Relaxed structures from a DFT study of an O vacancy near the interface of amorphous ZrO2 on amorphous Al2O3

They can include metastable forms and reference structures, such as a clean host or a free molecule. Learned potentials proposed many of the starting structures, and made any amorphous part.

A reaction's end (Al52H2O157Zr40), relaxed in r2SCAN:
251
Lattice="11 0 0 0 11 0 0 0 23.5601" pbc="T T T"
Al 3.287 7.13 0.026
O 0.723 4.504 0.12
Zr 0.029 6.547 0.17
Zr 4.64 2.296 0.425
Zr 1.133 9.47 0.383
O 2.357 0.15 0.549
O 9.641 3.083 0.497
O 3.724 5.406 0.51
O 7.118 7.249 0.56
Zr 8.141 1.824 0.817
Zr 4.493 9.978 0.962
O 10.099 8.283 1.115
Zr 8.056 8.915 1.123
O 1.708 7.552 1.207
O 4.398 7.779 1.34
O 7.476 4.943 1.54
O 8.583 10.961 1.491
O 0.909 1.921 1.662
O 6.29 9.798 1.802
Zr 5.353 5.79 1.852
O 4.341 1.132 1.997
O 5.033 3.716 1.981
O 10.238 5.785 2.073
Zr 0.044 3.779 2.162
O 0.868 9.787 2.415
O 6.987 1.689 2.595
O 3.424 9.9 2.662
Zr 2.197 0.63 2.758
O 1.63 4.325 3.092
Zr 2.958 7.947 3.123
Zr 10.661 8.056 3.118
O 8.442 8.965 3.214
Zr 8.332 5.262 3.321
O 3.917 6.178 3.316
O 6.646 6.579 3.395
Zr 7.356 10.842 3.41
O 9.488 3.477 3.52
Zr 5.197 2.47 3.62
O 1.281 7.059 3.818
O 3.365 1.641 4.151
O 6.997 3.951 4.292
O 9.368 6.871 4.312
O 8.927 0.522 4.511
O 1.072 0.836 4.48
Zr 2.617 5.114 4.636
O 4.404 4.013 4.665
O 6.243 9.648 4.707
Zr 7.413 7.876 4.872
O 10.828 9.017 4.944
O 3.429 8.46 5.023
O 6.44 1.5 5.137
Zr 8.348 2.502 5.113
Zr 10.624 10.92 5.535
O 1.845 3.469 5.649
O 7.43 6.052 5.901
Zr 5.76 4.801 6.034
Zr 2.43 1.514 6.055
Zr 4.665 9.452 6.149
O 10.012 5.08 6.193
O 1.406 5.978 6.156
Zr 10.623 7.16 6.168
O 4.193 0.429 6.273
O 10.112 2.059 6.298
O 8.628 8.62 6.288
O 4.012 5.919 6.437
H 6.099 8.067 6.452
O 7.666 3.405 6.791
O 1.375 10.938 6.82
Zr 0.614 4.145 7.135
O 4.806 3.207 7.17
Zr 5.775 1.39 7.421
O 1.057 8.177 7.384
O 9.94 10.503 7.513
O 7.797 0.817 7.6
Zr 8.412 5.203 7.663
Zr 2.716 6.904 7.71
Zr 7.886 9.66 7.831
O 1.573 2.391 7.91
O 3.736 8.733 7.949
O 5.879 10.243 7.867
O 6.316 5.247 8.024
O 9.799 6.872 7.962
Zr 9.534 1.647 8.269
O 9.957 3.762 8.471
O 1.534 5.373 8.524
Zr 0.717 9.872 8.484
H 7.742 7.8 8.668
O 3.923 0.938 8.808
Zr 5.013 4.145 9.061
O 6.112 2.369 9.243
O 0.013 0.785 9.51
O 4.066 6.018 9.451
Zr 4.288 10.024 9.553
O 8.427 5.499 9.71
O 8.589 9.733 9.727
Zr 2.214 1.751 9.764
O 3.155 3.616 9.846
O 2.164 10.402 9.851
Zr 9.355 7.44 9.952
O 0.015 8.714 10.04
O 8.886 2.156 10.132
O 2.227 7.397 10.181
O 5.797 8.532 10.198
Zr 2.073 5.336 10.487
O 5.805 10.976 10.639
O 0.748 3.745 10.668
Zr 9.554 4.059 10.666
O 5.586 4.034 11.098
O 10.56 6.08 11.121
Zr 4.504 7.233 11.059
Zr 5.652 1.887 11.186
Zr 7.257 9.687 11.273
O 3.717 1.557 11.431
O 3.638 9.063 11.437
Zr 10.121 0.822 11.456
Zr 1.518 8.926 11.547
O 8.354 7.893 11.637
O 1.267 1.439 11.742
O 8.122 0.439 12.023
O 8.232 4.444 12.238
O 3.214 5.965 12.197
O 6.14 6.557 12.245
O 10.138 2.682 12.293
Al 6.508 4.822 12.324
O 10.912 10.107 12.308
Al 0.842 3.161 12.37
Al 2.723 1.224 12.892
Al 10.734 6.287 12.89
O 6.434 2.178 13.03
O 1.109 7.458 13.014
O 0.632 4.779 13.222
Al 7.5 7.379 13.166
O 6.912 9.141 13.238
O 2.092 10.482 13.401
O 2.204 2.907 13.529
Al 8.089 1.388 13.595
O 9.073 6.36 13.722
O 4.233 0.653 13.829
Al 2.735 6.619 13.81
O 9.778 0.733 13.914
O 6.598 4.654 14.097
Al 0.299 10.687 14.066
Al 8.385 4.577 14.177
O 3.532 8.213 14.175
Al 3.55 10.033 14.439
Al 5.581 1.555 14.464
O 8.638 2.85 14.526
O 4.358 5.887 14.685
O 6.995 0.507 14.794
Al 1.507 4.091 14.832
O 6.748 7.329 14.947
Al 6.833 9.737 14.901
O 0.843 1.21 15.082
Al 10.216 2.129 15.122
O 1.927 5.84 15.244
Al 4.89 7.555 15.21
Al 5.375 4.642 15.343
O 10.812 9.646 15.41
O 10.825 3.837 15.513
O 5.16 9.514 15.489
O 5.182 2.845 15.614
O 8.217 9.19 15.853
O 8.419 5.227 15.996
O 3.044 10.809 15.962
Al 8.194 7.316 16.101
Al 2.174 1.347 16.226
O 2.377 3.202 16.165
O 9.971 7.087 16.402
O 9.646 1.229 16.542
Al 10.235 5.195 16.62
Al 9.324 10.429 16.554
Al 0.048 8.459 16.692
O 4.302 7.37 16.878
Al 2.255 6.255 16.985
O 5.846 4.912 17.089
Al 4.339 10.306 17.177
O 1.618 7.923 17.335
Al 5.49 2.417 17.366
O 5.274 0.746 17.474
Al 7.632 4.671 17.529
O 0.713 5.504 17.543
O 7.234 2.859 17.57
O 7.351 7.177 17.697
Al 8.5 1.662 17.773
O 10.34 9.693 17.831
O 8.014 10.981 17.829
O 2.465 1.555 17.935
Al 2.512 3.395 17.957
Al 5.606 7.636 18.013
O 9.573 4.376 18.125
O 3.181 5.183 18.074
O 5.533 9.358 18.222
O 2.965 10.074 18.39
O 4.382 3.172 18.609
Al 4.886 4.993 18.647
Al 2.123 8.658 18.868
Al 6.888 10.237 18.917
O 1.151 3.543 19.139
Al 0.14 5.046 19.217
O 9.124 2.057 19.345
O 7.608 5.128 19.274
Al 2.673 0.508 19.438
O 5.309 6.595 19.377
Al 10.682 10.373 19.431
Al 7.995 6.969 19.477
O 0.843 0.63 19.739
O 9.721 6.871 19.68
O 7.642 8.847 19.739
Al 8.805 3.843 19.787
O 0.683 8.989 19.857
O 1.113 6.251 20.148
O 3.054 7.919 20.14
O 6.693 0.427 20.293
Al 0.979 2.301 20.385
O 2.732 1.989 20.48
O 5.338 4.438 20.454
Al 3.96 3.208 20.564
Al 0 7.556 20.617
O 9.442 10.776 20.593
Al 8.256 1.279 20.738
O 10.253 4.242 20.739
O 3.759 10.639 20.745
Al 2.683 6.311 20.971
O 7.831 3.048 21.074
Al 5.702 6.087 21.18
O 7.259 6.958 21.22
O 2.966 4.529 21.309
Al 7.232 8.699 21.45
Al 3.956 8.885 21.358
Al 5.267 0.308 21.451
O 5.053 2.235 21.591
Al 6.361 3.479 21.838
O 5.644 9.369 21.757
O 4.307 6.959 21.923
O 0.433 2.397 22.091
O 0.029 8.079 22.326
Al 9.516 10.616 22.341
O 8.45 1 22.511
Al 10.341 3.852 22.541
O 6.342 5.083 22.609
O 1.928 6.35 22.618
O 8.379 9.298 22.652
O 9.406 5.509 22.923
O 3.088 8.936 23
Al 2.472 4.549 23.079
O 0.045 10.959 23.106
O 5.143 0.395 23.235
O 2.756 2.78 23.412
Al 1.28 1.53 23.478
O 6.587 2.72 23.496
Al 7.738 5.721 23.488

A reaction's end (Al52H2O157Zr40), relaxed in r2SCAN under constraints:
251
Lattice="11 0 0 0 11 0 0 0 23.5601" pbc="T T T"
Al 3.312 7.113 0.031
O 0.735 4.489 0.109
Zr 0.057 6.534 0.136
Zr 4.631 2.267 0.435
Zr 1.146 9.451 0.363
O 9.642 3.086 0.49
O 3.747 5.383 0.509
O 7.157 7.238 0.517
O 2.354 0.141 0.551
Zr 8.138 1.841 0.819
Zr 4.507 9.971 0.974
O 10.13 8.249 1.086
Zr 8.098 8.878 1.099
O 1.711 7.545 1.2
O 4.422 7.75 1.353
O 7.493 4.926 1.52
O 8.591 10.969 1.453
O 0.879 1.9 1.645
O 6.326 9.771 1.736
Zr 5.381 5.75 1.854
O 4.389 1.086 2.003
O 5.037 3.677 2.001
O 10.285 5.804 2.073
Zr 0.053 3.766 2.159
O 0.835 9.781 2.377
Zr 2.117 0.573 2.745
O 7.043 1.716 2.656
O 3.408 9.879 2.661
O 1.653 4.273 3.077
Zr 10.759 7.936 3.071
Zr 3.069 7.909 3.154
O 8.501 8.979 3.183
Zr 8.342 5.303 3.304
O 3.999 6.114 3.338
O 6.703 6.63 3.347
Zr 7.415 10.815 3.332
O 9.506 3.507 3.535
Zr 5.151 2.423 3.639
O 1.412 6.954 3.744
O 3.266 1.625 4.105
O 7.025 4.033 4.302
O 9.428 6.862 4.323
O 0.962 0.775 4.463
O 8.886 0.527 4.581
Zr 2.603 5.113 4.623
O 6.177 9.717 4.563
O 4.393 3.961 4.695
Zr 7.417 7.952 4.872
O 0.038 8.92 4.881
Zr 8.335 2.526 5.108
O 3.522 8.383 5.051
O 6.367 1.619 5.226
Zr 10.556 10.745 5.524
O 1.797 3.484 5.646
Zr 2.319 1.498 5.997
Zr 5.77 4.79 6.031
O 7.355 6.187 5.964
O 1.385 6.015 6.133
O 8.808 8.862 6.061
Zr 4.721 9.543 6.1
Zr 10.55 7.236 6.216
O 4.12 0.513 6.27
O 10.078 2.172 6.317
O 9.988 5.2 6.317
O 4.006 5.91 6.433
O 7.628 3.49 6.77
O 1.319 10.901 6.799
Zr 0.596 4.172 7.141
O 4.77 3.281 7.217
Zr 5.715 1.458 7.404
O 0.973 8.166 7.459
O 9.925 10.562 7.547
O 7.779 0.859 7.561
Zr 2.725 6.931 7.649
Zr 7.817 9.749 7.628
Zr 8.377 5.228 7.707
H 6.966 7.634 7.804
O 1.513 2.392 7.912
O 3.718 8.746 7.925
O 5.801 10.336 7.866
O 9.446 7.13 7.952
O 6.306 5.278 8.064
Zr 9.54 1.671 8.248
O 9.928 3.803 8.501
O 1.468 5.447 8.527
H 6.804 7.754 8.546
Zr 0.703 9.908 8.511
O 3.909 0.992 8.836
Zr 4.985 4.191 9.083
O 6.114 2.413 9.239
O 4.013 6.066 9.443
O 10.994 0.788 9.534
O 8.393 9.365 9.548
Zr 4.276 10.049 9.515
O 8.449 5.565 9.748
Zr 2.209 1.787 9.764
O 3.117 3.659 9.841
O 2.167 10.431 9.851
Zr 9.449 7.434 10.029
O 8.892 2.165 10.142
O 0.011 8.768 10.097
O 5.768 8.501 10.169
O 2.215 7.444 10.281
Zr 2.033 5.377 10.488
O 5.813 10.969 10.626
O 0.732 3.757 10.676
Zr 9.549 4.047 10.68
O 5.557 4.043 11.114
O 10.635 6.1 11.148
Zr 4.449 7.264 11.083
Zr 5.646 1.889 11.154
Zr 7.245 9.647 11.222
O 3.716 1.591 11.436
Zr 10.153 0.85 11.482
O 3.662 9.121 11.453
Zr 1.545 8.97 11.6
O 8.403 7.893 11.671
O 1.277 1.46 11.753
O 8.169 0.375 11.98
O 8.219 4.451 12.229
O 3.201 5.948 12.209
O 6.137 6.57 12.234
O 10.146 2.709 12.313
Al 6.493 4.837 12.319
O 10.925 10.128 12.33
Al 0.856 3.183 12.381
Al 2.736 1.24 12.898
Al 10.756 6.301 12.933
O 6.462 2.144 12.993
O 1.115 7.481 13.062
O 0.647 4.789 13.241
Al 7.497 7.375 13.165
O 6.888 9.13 13.202
O 2.104 10.489 13.403
O 2.212 2.913 13.543
Al 8.096 1.364 13.568
O 9.081 6.346 13.728
O 4.243 0.657 13.825
Al 2.735 6.613 13.822
O 9.788 0.742 13.903
O 6.592 4.648 14.088
Al 0.308 10.694 14.082
Al 8.379 4.568 14.171
O 3.546 8.21 14.157
Al 5.601 1.551 14.443
Al 3.568 10.034 14.434
O 8.629 2.839 14.514
O 4.36 5.886 14.684
O 7.008 0.49 14.769
Al 1.513 4.088 14.847
O 6.753 7.329 14.937
Al 6.836 9.721 14.872
O 0.845 1.211 15.087
Al 10.21 2.13 15.12
Al 4.894 7.553 15.205
Al 5.374 4.636 15.337
O 1.933 5.834 15.258
O 10.815 9.647 15.414
O 10.825 3.832 15.514
O 5.168 9.511 15.477
O 5.193 2.838 15.595
O 8.222 9.183 15.83
O 8.416 5.222 15.99
O 3.049 10.802 15.956
Al 8.2 7.309 16.091
Al 2.18 1.34 16.227
O 2.385 3.197 16.171
O 9.976 7.081 16.394
O 9.64 1.221 16.532
Al 9.319 10.421 16.55
Al 10.233 5.189 16.619
Al 0.05 8.454 16.693
O 4.311 7.373 16.873
Al 2.249 6.248 16.996
O 5.845 4.905 17.082
Al 4.348 10.299 17.17
O 1.621 7.917 17.335
Al 5.489 2.413 17.351
O 5.274 0.743 17.453
Al 7.632 4.661 17.521
O 0.708 5.498 17.546
O 7.232 2.852 17.559
O 7.358 7.173 17.688
Al 8.496 1.654 17.765
O 10.332 9.684 17.828
O 8.011 10.972 17.818
O 2.468 1.544 17.935
Al 2.518 3.385 17.962
Al 5.615 7.633 18.009
O 9.567 4.364 18.114
O 3.181 5.18 18.081
O 5.543 9.354 18.219
O 2.975 10.066 18.384
O 4.384 3.165 18.599
Al 4.89 4.987 18.644
Al 2.135 8.652 18.866
Al 6.901 10.224 18.917
O 1.15 3.535 19.134
Al 0.137 5.04 19.218
O 9.12 2.051 19.336
O 7.608 5.121 19.265
Al 2.677 0.496 19.436
O 5.316 6.589 19.37
Al 10.682 10.366 19.427
Al 8.008 6.959 19.465
O 0.847 0.619 19.732
O 9.738 6.847 19.66
O 7.665 8.837 19.729
Al 8.802 3.834 19.779
O 0.687 8.981 19.841
O 3.059 7.91 20.141
O 1.124 6.235 20.15
O 6.698 0.42 20.284
Al 0.982 2.29 20.377
O 5.339 4.429 20.445
O 2.734 1.98 20.473
Al 3.965 3.196 20.558
Al 0.012 7.546 20.596
O 9.444 10.78 20.586
Al 8.255 1.277 20.732
O 10.252 4.231 20.73
O 3.759 10.625 20.742
Al 2.697 6.297 20.969
O 7.827 3.044 21.066
Al 5.718 6.077 21.169
O 7.276 6.947 21.205
O 2.973 4.513 21.309
Al 5.269 0.295 21.441
Al 7.251 8.688 21.442
Al 3.971 8.871 21.358
O 5.056 2.22 21.579
O 5.661 9.36 21.731
Al 6.356 3.464 21.835
O 4.324 6.946 21.918
O 0.433 2.387 22.08
O 0.054 8.064 22.3
Al 9.52 10.631 22.336
O 8.455 1.012 22.506
Al 10.35 3.841 22.532
O 6.356 5.07 22.595
O 1.954 6.337 22.619
O 8.403 9.294 22.634
O 9.425 5.494 22.91
O 3.118 8.921 23.008
Al 2.487 4.531 23.079
O 0.06 10.949 23.084
O 5.125 0.378 23.221
O 2.753 2.761 23.415
Al 1.273 1.512 23.466
O 6.572 2.707 23.498
Al 7.757 5.703 23.466

A reaction's end (Al52H2O157Zr40), relaxed in r2SCAN:
251
Lattice="11 0 0 0 11 0 0 0 23.5601" pbc="T T T"
Al 3.296 7.125 0.016
O 0.738 4.497 0.105
Zr 0.049 6.542 0.146
Zr 1.156 9.462 0.378
Zr 4.654 2.326 0.455
O 9.666 3.067 0.495
O 3.738 5.404 0.506
O 2.382 0.146 0.55
O 7.138 7.226 0.563
Zr 8.148 1.832 0.833
Zr 4.513 9.979 0.928
O 10.13 8.276 1.113
Zr 8.075 8.895 1.136
O 1.731 7.54 1.176
O 4.417 7.789 1.317
O 7.525 4.901 1.53
O 8.588 10.966 1.502
O 0.925 1.902 1.662
O 6.305 9.801 1.787
Zr 5.375 5.819 1.853
O 4.355 1.188 2.025
O 5.074 3.755 1.999
Zr 0.058 3.762 2.149
O 10.28 5.79 2.071
O 0.949 9.731 2.415
O 7.015 1.716 2.641
O 3.493 9.938 2.644
Zr 2.227 0.629 2.764
O 1.663 4.298 3.048
Zr 2.987 7.999 3.118
Zr 10.722 7.966 3.102
O 8.433 8.955 3.206
Zr 8.356 5.257 3.318
O 3.966 6.248 3.348
O 6.724 6.569 3.333
Zr 7.366 10.837 3.394
O 9.526 3.479 3.542
Zr 5.194 2.544 3.672
O 1.366 6.962 3.739
O 3.345 1.707 4.162
O 9.411 6.857 4.31
O 7.043 3.992 4.385
O 8.921 0.53 4.535
O 1.059 0.775 4.473
O 4.4 4.13 4.646
Zr 2.533 5.186 4.601
O 6.252 9.691 4.747
Zr 7.363 7.876 4.892
O 10.983 8.948 4.897
O 3.307 8.603 5.016
Zr 8.358 2.502 5.131
O 6.403 1.554 5.181
H 5.512 7.293 5.4
Zr 10.603 10.818 5.529
O 1.821 3.512 5.62
Zr 5.627 5.193 5.938
O 7.528 6.081 5.915
Zr 2.368 1.509 6.025
O 8.771 8.835 6.075
O 4.117 0.366 6.243
O 1.302 6.051 6.155
Zr 10.465 7.234 6.22
Zr 4.68 9.387 6.157
O 10.191 2.069 6.282
O 9.983 5.163 6.317
O 3.821 5.958 6.507
H 6.535 8.367 6.78
O 1.326 10.915 6.832
O 7.916 3.244 6.965
O 4.797 3.262 7.094
Zr 0.612 4.158 7.12
Zr 5.688 1.418 7.325
O 7.729 0.775 7.503
O 0.867 8.193 7.486
O 9.889 10.589 7.546
Zr 7.835 9.725 7.638
Zr 8.378 5.152 7.686
Zr 2.552 6.965 7.759
O 1.608 2.409 7.883
O 6.284 5.292 7.923
O 3.691 8.723 7.948
O 5.793 10.303 7.888
O 9.359 7.11 7.956
Zr 9.417 1.741 8.182
O 10.013 3.791 8.524
Zr 0.649 9.964 8.524
O 1.432 5.392 8.554
O 3.891 0.967 8.803
Zr 4.976 4.145 8.964
O 6.084 2.381 9.167
O 10.98 0.851 9.495
O 4.042 6.012 9.45
O 8.368 9.311 9.507
Zr 4.276 10.045 9.515
O 8.427 5.509 9.732
Zr 2.197 1.777 9.75
O 3.158 3.631 9.81
O 2.144 10.43 9.86
Zr 9.438 7.385 10.02
O 8.84 2.173 10.124
O 2.179 7.399 10.143
O 5.785 8.494 10.136
O 10.976 8.769 10.097
Zr 2.082 5.33 10.49
O 5.806 10.961 10.645
O 0.779 3.726 10.684
Zr 9.569 4.022 10.667
O 5.605 4.044 11.035
Zr 4.514 7.221 11.035
Zr 5.634 1.905 11.106
O 10.621 6.072 11.139
Zr 7.238 9.631 11.218
Zr 10.173 0.829 11.445
O 3.711 1.585 11.416
O 3.644 9.051 11.404
Zr 1.535 8.932 11.558
O 8.403 7.884 11.658
O 1.276 1.435 11.756
O 8.201 0.333 11.955
O 8.25 4.445 12.225
O 3.205 5.979 12.187
O 6.161 6.549 12.21
O 10.148 2.681 12.284
Al 6.523 4.811 12.277
O 10.947 10.118 12.313
Al 0.861 3.156 12.384
Al 2.744 1.222 12.886
O 6.479 2.132 12.941
Al 10.757 6.279 12.92
O 1.118 7.461 13.029
O 0.645 4.767 13.236
Al 7.509 7.358 13.16
O 6.88 9.113 13.188
O 2.117 10.479 13.396
Al 8.118 1.355 13.534
O 2.225 2.902 13.535
O 9.088 6.342 13.722
O 4.258 0.65 13.804
Al 2.749 6.62 13.812
O 9.799 0.73 13.896
O 6.598 4.635 14.056
Al 0.321 10.686 14.069
Al 8.386 4.559 14.16
O 3.548 8.212 14.163
Al 5.618 1.554 14.403
Al 3.578 10.033 14.43
O 8.64 2.829 14.494
O 7.019 0.488 14.733
O 4.372 5.886 14.667
Al 1.521 4.083 14.84
O 6.763 7.317 14.927
Al 6.844 9.723 14.857
O 0.853 1.206 15.082
Al 10.215 2.119 15.115
O 1.942 5.833 15.242
Al 4.904 7.552 15.199
Al 5.388 4.634 15.318
O 10.826 9.641 15.406
O 10.833 3.822 15.51
O 5.181 9.509 15.471
O 5.213 2.831 15.572
O 8.228 9.184 15.817
O 3.068 10.812 15.949
O 8.424 5.211 15.981
Al 8.205 7.31 16.088
Al 2.19 1.343 16.221
O 2.398 3.198 16.163
O 9.98 7.078 16.391
O 9.644 1.217 16.529
Al 9.326 10.417 16.546
Al 10.241 5.183 16.613
Al 0.056 8.451 16.689
O 4.321 7.367 16.865
Al 2.26 6.247 16.984
O 5.856 4.898 17.068
Al 4.355 10.307 17.169
Al 5.502 2.415 17.336
O 1.628 7.915 17.327
O 5.289 0.745 17.463
Al 7.642 4.656 17.517
O 0.72 5.493 17.532
O 7.245 2.849 17.551
O 7.363 7.181 17.683
Al 8.504 1.648 17.768
O 10.342 9.684 17.826
O 8.018 10.966 17.817
O 2.481 1.547 17.928
Al 2.533 3.387 17.956
Al 5.62 7.637 18.004
O 9.582 4.363 18.113
O 3.193 5.182 18.072
O 5.543 9.357 18.216
O 2.976 10.069 18.377
O 4.398 3.169 18.589
Al 4.903 4.989 18.635
Al 2.136 8.654 18.859
Al 6.896 10.234 18.918
O 1.167 3.534 19.13
Al 0.154 5.035 19.208
O 9.126 2.047 19.338
O 7.618 5.121 19.258
Al 2.69 0.501 19.43
O 5.328 6.591 19.364
Al 10.693 10.368 19.428
Al 8.003 6.965 19.469
O 0.859 0.623 19.732
O 9.73 6.864 19.665
O 7.647 8.845 19.739
Al 8.817 3.836 19.779
O 0.695 8.982 19.844
O 1.128 6.246 20.129
O 3.071 7.915 20.126
O 6.709 0.422 20.295
Al 0.998 2.294 20.38
O 5.354 4.435 20.441
O 2.751 1.984 20.469
Al 3.979 3.204 20.555
Al 0.01 7.548 20.6
O 9.458 10.774 20.597
Al 8.271 1.275 20.744
O 10.27 4.231 20.727
O 3.783 10.634 20.732
Al 2.699 6.304 20.955
O 7.852 3.047 21.075
Al 5.718 6.08 21.173
O 7.271 6.955 21.211
O 2.982 4.522 21.298
Al 3.975 8.88 21.348
Al 5.279 0.319 21.454
Al 7.245 8.696 21.456
O 5.074 2.234 21.575
Al 6.377 3.471 21.835
O 5.657 9.371 21.779
O 4.322 6.955 21.91
O 0.451 2.386 22.085
O 0.035 8.067 22.307
Al 9.528 10.614 22.349
O 8.463 1 22.52
Al 10.358 3.84 22.533
O 6.358 5.076 22.601
O 1.943 6.342 22.597
O 8.393 9.293 22.659
O 9.423 5.492 22.913
O 3.097 8.934 22.98
Al 2.488 4.546 23.07
O 0.06 10.952 23.111
O 5.149 0.423 23.238
O 2.771 2.778 23.41
Al 1.3 1.521 23.477
O 6.6 2.717 23.497
Al 7.759 5.696 23.491
